Calculated properties

CCSD(T)//ωB97X-D3(BJ) run on the gas-phase ligand exchange Hf(CH3)3F + Al(CH3)3 → Hf(CH3)4 + Al(CH3)2F (remark: not checked against measurements) finished: enthalpy change of the reaction at 298 K = 37.5 kJ mol⁻¹
rev-vdW-DF2 with spin-orbit coupling run on a parallel bilayer of MgBr2 in AbC AbC stacking, sites lettered from the bottom, anions in capitals (remark: not checked against measurements) finished: Γ-point valence band edge referenced to the upper vacuum level = -7.308 eV, layer 1 contribution to the VBM (layers counted from the bottom) = 50 %, layer 2 contribution to the VBM (layers counted from the bottom) = 50 %, CBM at Γ vs. vacuum (top surface) = -2.945 eV, fraction of the CBM probability density in layer 1 from the bottom = 50 %, fraction of the CBM probability density in layer 2 from the bottom = 50 %
DFT (r2SCAN) run on a-Ga-Zn-O (cation ratio Ga:Zn = 1:2), Ga atom (bonded to 4 O; 3.29 Å from the defect) at interstitial H (charge +1; as a hydroxyl; nearest metals Zn at 2.3 Å, Zn at 2.4 Å, Ga at 2.6 Å, Zn at 2.7 Å and Zn at 3.1 Å) (remark: not checked against measurements; a learned potential made the glass; includes a lasting rearrangement of the glass; without the cell's charged background, about 0.2 eV higher per unit of positive charge; with the core hole its sign may differ) finished: Ga 1s XPS binding energy shift (initial-state approximation) referenced to the mean of all Ga sites in the defect-free film = 0.37 eV, defect-induced initial-state shift in the Ga 1s binding energy of the same atom = 0.09 eV
DFT (r2SCAN) run on cubic Mo in Im-3m, no. 229, interstitial-substitutional H-S pair (S on the Mo site), supercell with 108 lattice sites (remark: not checked against measurements) finished: Eb of the most stable configuration found (Eb > 0 for attraction) = 0.461 eV
r²SCAN-D4/SMD//B3LYP-D4 run on the aqueous cleavage of the Si-N bond of SiF3-NHSiF3 (a cluster model of silicon nitride) by H3PO4, 3 further explicit waters, etchant at 1 mol/L, associative path (remark: this method missed its lab check; ωB97M-V's Si-N barriers are far below those from measured etch rates) finished: Gibbs free energy of activation ΔG‡ at 25 °C for the greatest climb from the reactants or any previously reached minimum = 37.9 kJ mol⁻¹, log₁₀(k_TST/s⁻¹) per bond (25 °C, [etchant] = 1 M) = 6.1
r²SCAN+rVV10 run on bare (0001)-oriented Ru, band of the in-plane vibration of H bonded to three Ru (the lower in wavenumber of 2 such; one mode per cell) at the reacting site after the step OMe* → H2C=O* + H* (earlier: OMe is adsorbed alone), supercell cross-section 1.0 nm² (remark: not checked against measurements; the product may have lower forms) finished: IR intensity per cell from the dynamic dipole normal to the surface = 0.0 km/mol
hybrid DFT (HSE06) run on zinc-blende GaAs in F-43m, no. 216, complex formed by a Mg dopant on a Ga site and an O dopant on an As site, lowest-energy structure taken separately for each charge (remark: a charge isn't stable at this strain) finished: change in defect formation energy at +1.5% volumetric strain under hydrostatic deformation, charge state -2, Fermi level at the VBM = 89 meV, ΔEf at +2% biaxial strain in the (001) plane, lowest-energy defect orientation, q = -2, EF = E_VBM = -247 meV, formation energy at +1% strain under [110] uniaxial stress relative to the unstrained crystal, charge state -2, energetically most favourable orientation, Fermi level at the valence band maximum = -106 meV
hybrid DFT (HSE06) run on beta-Si3N4, complex formed by a B dopant on a Si site and a C dopant on a Si site, M_tot = 1 μ_B at q = -2, M_tot = 0 μ_B at q = -3 (remark: the pair isn't bound at some charges; such values missed their lab check) finished: E_rel (q = -2, from the q = -3 geometry) = 2.63 eV, E_rel (q = -3, from the q = -2 geometry) = 1.83 eV